DFT results

| Crystal | Symmetry | System | Method | Remark | Result | expt. |
|---|---|---|---|---|---|---|
| MoZr2HfN4 | P3m1, #156 | carbon on the nitrogen site (C_N) (next to 3 Hf and 3 Mo), 1 of 16 replaced | DFT (r2SCAN) | - | unit cell dimension a 3.091 angstrom; unit-cell edge length c 11.04 angstrom; ⟨d⟩ from the doped site to its 6 NNs 2.244 angstrom; per-atom volume change ΔV/V0 0.191 % | - |
| AgNa5As2 | C2/m, #12 | - | DFT (r2SCAN) | - | unit cell dimension a 8.693 angstrom; unit-cell parameter b 5.014 angstrom; unit-cell edge length c 9.077 angstrom; crystallographic density Dx 3.300 g/cm³; mean distance to the closest neighbouring atom 2.833 angstrom; mean nearest-neighbour (NN) distance of silver for a coordination number of 2 2.494 angstrom | - |
| MgLa2Co2 | P4/mbm | Al substituting for Co, 1 in 12 | DFT (r2SCAN) | doubtful | unit cell dimension a 7.829 angstrom; unit-cell edge length c 3.968 angstrom; mean dopant–nearest-neighbour distance 2.384 angstrom; per-atom volume change ΔV/V0 9.076 % | - |
| CuRuNb | I4mm, #107 | hafnium on the niobium site (Hf_Nb), 1 of 9 replaced | DFT (r2SCAN) | - | unit cell dimension a 3.254 angstrom; unit-cell edge length c 8.288 angstrom; ⟨d⟩ from the doped site to its 10 NNs 2.723 angstrom; per-atom volume change ΔV/V0 0.635 % | - |
| BiY3O3 | P-1, #2 | - | DFT (r2SCAN) | - | unit cell dimension a 3.904 angstrom; unit-cell parameter b 6.836 angstrom; unit-cell edge length c 10.54 angstrom | - |
| Pd2Pt9Sb | P4/mmm, #123 | silver on the palladium site (Ag_Pd), 1 of 8 replaced | DFT (r2SCAN) | - | unit cell dimension a 4.006 angstrom; unit-cell edge length c 11.71 angstrom; ⟨d⟩ from the doped site to its 12 NNs 2.810 angstrom; per-atom volume change ΔV/V0 0.270 % | - |
| NbW3Mo2 | P4/mmm | - | DFT (r2SCAN) | - | unit cell dimension a 3.180 angstrom; unit-cell edge length c 9.561 angstrom | - |
| Ag2MnSnS4 | I-42m | Co substituting for Ag, 1 in 8 | DFT (r2SCAN) | - | unit cell dimension a 5.621 angstrom; unit-cell edge length c 11.75 angstrom; ⟨d⟩ from the doped site to its 4 NNs 2.310 angstrom; per-atom volume change ΔV/V0 -1.583 % | - |
| Ir2Ni5Ga | Fmmm | Al substituting for Ga, 1 in 4 | DFT (r2SCAN) | - | unit cell dimension a 5.172 angstrom; unit-cell parameter b 7.134 angstrom; unit-cell edge length c 10.26 angstrom; ⟨d⟩ from the doped site to its 12 NNs 2.559 angstrom; per-atom volume change ΔV/V0 -0.084 % | - |
| Zn2CuPt9 | P4/mmm, #123 | gold on the zinc site (Au_Zn), 12.5% Au-doped | DFT (r2SCAN) | - | unit cell dimension a 3.891 angstrom; unit-cell edge length c 11.69 angstrom; ⟨d⟩ from the doped site to its 12 NNs 2.800 angstrom; per-atom volume change ΔV/V0 0.479 % | - |
| Pd7Rh2 | P-31m, #162 | - | DFT (r2SCAN) | - | unit cell dimension a 4.753 angstrom; unit-cell edge length c 6.731 angstrom; crystallographic density Dx 11.99 g/cm³; mean distance to the closest neighbouring atom 2.734 angstrom; closest atom–atom distance 2.734 angstrom | - |
| GeSi2 | I41/amd | - | hybrid DFT (HSE06) | - | unit cell dimension a 3.899 angstrom; unit-cell edge length c 16.52 angstrom; crystallographic density Dx 3.405 g/cm³; mean distance to the closest neighbouring atom 2.375 angstrom; shortest distance between non-H atoms 2.362 angstrom | - |
| fergusonite lutetium tantalate | C2/c, #15 | bismuth on the lutetium site (Bi_Lu), 1 of 4 replaced | hybrid DFT (HSE06) | - | unit cell dimension a 6.959 angstrom; unit-cell parameter b 10.95 angstrom; unit-cell edge length c 5.037 angstrom; ⟨d⟩ from the doped site to its 8 NNs 2.422 angstrom; per-atom volume change ΔV/V0 2.571 % | - |
| TlLaI | - | radium on the lanthanum site (Ra_La) in a sheet, 1 of 8 replaced | DFT (r2SCAN) | - | unit cell dimension a 4.795 angstrom; thickness between the outermost atoms 8.371 angstrom; relative variation of the area per atom 2.406 % | - |
| ZrCuGaGe | P4/nmm | Zn substituting for Cu, 1 in 8 | DFT (r2SCAN) | - | unit cell dimension a 3.824 angstrom; unit-cell edge length c 9.081 angstrom; ⟨d⟩ from the doped site to its 12 NNs 2.753 angstrom; per-atom volume change ΔV/V0 0.439 % | - |
| hexagonal SnNi3 | - | indium on the tin site (In_Sn), 1 of 6 replaced | DFT (r2SCAN) | - | unit cell dimension a 5.252 angstrom; unit-cell edge length c 4.200 angstrom; ⟨d⟩ from the doped site to its 12 NNs 2.639 angstrom; per-atom volume change ΔV/V0 0.060 % | - |
| Hf2Pt9Zn | P4/mmm | Ti substituting for Hf, 1 in 8 | DFT (r2SCAN) | - | unit cell dimension a 3.974 angstrom; unit-cell edge length c 11.81 angstrom; ⟨d⟩ from the doped site to its 12 NNs 2.782 angstrom; per-atom volume change ΔV/V0 -0.536 % | - |
| Zr2Rh2Au | P4/mbm | - | DFT (r2SCAN) | - | unit cell dimension a 7.429 angstrom; unit-cell edge length c 3.247 angstrom; crystallographic density Dx 10.85 g/cm³; mean distance to the closest neighbouring atom 2.687 angstrom; closest atom–atom distance 2.636 angstrom | - |
| TlSmTe2 | R-3m, #166 | - | DFT (PBEsol) | - | unit cell dimension a 4.483 angstrom; unit-cell edge length c 23.47 angstrom; crystallographic density Dx 7.438 g/cm³; mean distance to the closest neighbouring atom 3.189 angstrom; closest atom–atom distance 3.129 angstrom | a = 4.52, c = 24.24 Å (α-NaFeO2 type), density = 7.08 g/cm³ (α-NaFeO2 type, X-ray density) |
| wurtz-stannite CdAg2GeS4 | - | phosphorus on the sulfur site (P_S) (site 1 of 3), 1 of 16 replaced | DFT (r2SCAN) | - | unit cell dimension a 7.712 angstrom; unit-cell parameter b 7.136 angstrom; unit-cell edge length c 6.671 angstrom; ⟨d⟩ from the doped site to its 4 NNs 2.409 angstrom; per-atom volume change ΔV/V0 -0.201 % | - |
| InAg2Au | I-4m2, #119 | tin on the indium site (Sn_In), 1 of 8 replaced | DFT (r2SCAN) | doubtful: the k-mesh, or the interpolation on it, may be too coarse | unit cell dimension a 4.194 angstrom; unit-cell edge length c 8.375 angstrom | - |
| PbPtF6 | R-3m | - | hybrid DFT (HSE06) | - | unit cell dimension a 7.364 angstrom; unit-cell edge length c 7.137 angstrom; crystallographic density Dx 7.673 g/cm³; mean distance to the closest neighbouring atom 2.039 angstrom; mean nearest-neighbour (NN) distance of lead for a coordination number of 12 2.767 angstrom | a = 7.23, c = 7.07 Å (BaGeF6 type, powder), density = 7.98 g/cm³ (BaGeF6 type, powder) |
| La5P4S | C2/m | - | DFT (r2SCAN) | - | unit cell dimension a 7.385 angstrom; unit-cell parameter b 21.34 angstrom; unit-cell edge length c 4.268 angstrom | - |
| Y2Pd5Si2 | P4/mmm | - | DFT (r2SCAN) | - | unit cell dimension a 4.135 angstrom; unit-cell edge length c 8.974 angstrom | - |
| InAl5N3As3 | Cm | P substituting for As (site 2 of 3), 1 in 9 | DFT (r2SCAN) | - | unit cell dimension a 13.29 angstrom; unit-cell parameter b 3.619 angstrom; unit-cell edge length c 8.553 angstrom; ⟨d⟩ from the doped site to its 4 NNs 2.340 angstrom; per-atom volume change ΔV/V0 -0.652 % | - |
| ScInMnSe3 | Cmcm | - | DFT (PBEsol) | not the ground state | unit cell dimension a 3.859 angstrom; unit-cell parameter b 13.42 angstrom; unit-cell edge length c 10.40 angstrom; crystallographic density Dx 5.565 g/cm³; mean distance to the closest neighbouring atom 2.613 angstrom; closest atom–atom distance 2.422 angstrom | - |
| palladium silicide | P31m, #157 | lithium on the palladium site (Li_Pd) (4-fold site), 1 of 18 replaced | DFT (r2SCAN) | - | unit cell dimension a 6.517 angstrom; unit-cell edge length c 3.431 angstrom; ⟨d⟩ from the doped site to its 4 NNs 2.523 angstrom; per-atom volume change ΔV/V0 -0.461 % | - |
| PdCu2In | P4/mmm | Fe substituting for Cu, 1 in 16 | DFT (r2SCAN) | - | unit cell dimension a 3.893 angstrom; unit-cell edge length c 3.850 angstrom; ⟨d⟩ from the doped site to its 12 NNs 2.749 angstrom; per-atom volume change ΔV/V0 0.218 % | - |
| Hf4ZnN3 | P63/mmc | Mg substituting for Zn, 1 in 6 | DFT (r2SCAN) | - | unit cell dimension a 3.205 angstrom; unit-cell edge length c 24.57 angstrom; ⟨d⟩ from the doped site to its 12 NNs 3.102 angstrom; per-atom volume change ΔV/V0 1.012 % | - |
| InNb4C2Se | P-6m2, #187 | nitrogen on the carbon site (N_C), 12.5% N-doped | DFT (r2SCAN) | - | unit cell dimension a 3.276 angstrom; unit-cell edge length c 13.15 angstrom; ⟨d⟩ from the doped site to its 6 NNs 2.195 angstrom; per-atom volume change ΔV/V0 -0.131 % | - |
| ordered Cd0.4Zn0.6Te | Cm, #8 | - | DFT (r2SCAN) | - | unit cell dimension a 14.77 angstrom; unit-cell parameter b 4.430 angstrom; unit-cell edge length c 10.90 angstrom | - |
| HfGa2-type Al2Ti | - | mercury on the aluminum site (Hg_Al) (next to 6 Al and 6 Ti), 1 of 16 replaced | DFT (r2SCAN) | - | unit cell dimension a 3.975 angstrom; unit-cell edge length c 24.18 angstrom; ⟨d⟩ from the doped site to its 12 NNs 2.851 angstrom; per-atom volume change ΔV/V0 1.339 % | - |